Simulation summary

1. MgPtF6 (C2/m): r2SCAN+rVV10 band gap pressure coefficient 10.7 meV/GPa, computed dE_g/d ln V -0.40 eV, computed rate of change of the minimum vertical gap with the natural logarithm of volume -0.91 eV, B 37.9 GPa
2. BaMnF6 (#148): r2SCAN+U ΘCW -0.37 K
3. CsCdAuSe2 (Cmme): r2SCAN+rVV10 ΔHf -0.84 eV/atom
4. CaLa12In3 (#123): DFT (r2SCAN) Ca-3d N(EF) per eV per Ca atom 0.64, La-5d N(EF) per eV per La atom 1.26, La-4f N(EF) per eV per La atom 0.12, In-5s N(EF) per eV per In atom 0.013, In-5p N(EF) per eV per In atom 0.52
5. AgMoSbO6 (#163): DFT (r2SCAN) bulk modulus K 80 GPa
6. Ba5Re3O15Cl (P63cm): r2SCAN + spin-orbit coupling r2SCAN gap with SOC 3.03 eV
7. TiTaSi (Fddd): DFT (r2SCAN) ε′(633 nm) 4.9, imaginary part of the dielectric function at 633 nm 23
8. KBaBi (#194): r2SCAN+rVV10 shifted to the HSE06 gap refractive index in the long-wavelength limit 3.08, optical permittivity ε_opt 9.46, index of refraction at 589 nm 3.75, long-wavelength birefringence 0.112, birefringence value (Δn) at λ = 589 nm 0.033, direct-transition absorption onset at α = 1 × 10⁴ cm⁻¹ 1.14 eV